DFT results

compound & system & method & remark & indium 3d core-level binding energy minus its mean value in the film without defects [eV] \\
\hline
InGaZnO$_{4}$ (amorphous, low density, 5.53 g/cm³) & In atom (with a share of the trapped electrons; neighbours O at 2.16, 2.23, 2.28 and 2.42 Å; nearest metal In at 2.86 Å; 3.99 Å from the defect) at interstitial H (charge -1; as a hydroxyl; nearest metals Zn at 2.5 Å, Zn at 2.5 Å, In at 2.6 Å, Ga at 2.7 Å and Ga at 2.9 Å) & LAK ΔSCF on r2SCAN geometries & not checked against measurements; a learned potential made the glass; metals trap two of the electrons, and in HSE06 such forms are almost never as stable as charge +1; without the cell's charged background, about 0.2 eV higher per unit of positive charge & 0.09 \\